[DFT-r2SCAN] Sn2GeSeTe2 (space group P3m1), neutral Ge-on-Sn antisite (next to 6 Te), 24-atom cell, from the pure elements: formation energy = 0.44 eV